{"formula": "H-passivated Si(111) surface with one H per top-layer Si", "case": "ordered monolayer of the alkene C10H20 (Si-H* + R-CH=CH2 → Si-CH2CH2R*, R = octyl), 2-molecule cell, 3.91 molecules/nm²", "xc": "rev-vdW-DF2", "remark": "not checked against measurements", "grafting energy per molecule from the vapour onto the ungrafted surface (favourable when negative) [eV]": -2.02, "monolayer formation energy per unit area from the uncoated surface and the gas (negative if favourable) [eV/nm²]": -7.9}
{"formula": "amorphous In-Ga-Zn oxide (In:Ga:Zn = 4:1:1)", "case": "In atom (with a share of the trapped electrons; neighbours O at 2.10, 2.16, 2.23 and 2.34 Å; nearest metal In at 2.74 Å; 4.59 Å from the defect) at interstitial H (charge -1; as a hydroxyl; nearest metals Ga at 2.5 Å, In at 2.6 Å, In at 2.7 Å, Ga at 2.8 Å and In at 3.1 Å)", "xc": "LAK ΔSCF on r²SCAN geometries", "remark": "not checked against measurements; a learned potential made the glass; metals trap two of the electrons, and in HSE06 such forms are almost never as stable as charge +1; includes a lasting rearrangement of the glass; without the cell's charged background, about 0.2 eV higher per unit of positive charge", "indium 3d core-level binding energy minus its mean value in the film without defects [eV]": -0.36}